First-principles data

With LAK, we obtain for a two-dimensional (2D) nanosheet of S10Sn4Ti [No. 12] (2 layers) an E_vac − E_VBM of 6.96 eV.
Calculations on AsGaInSb(11-20) surface [No. 160] (4.4 Å film) with WC yield an E_vac − E_VBM of 4.97 eV.
With PBE, we obtain for Rh2O3(II)-type aluminum(III) oxide(100) surface (10.6 Å film) an E_vac − E_VBM of 6.10 eV.
With PBE, we obtain for the (10-10) surface of bromellite (beryllium monoxide) (11.7 Å film) an E_vac − E_VBM of 7.47 eV.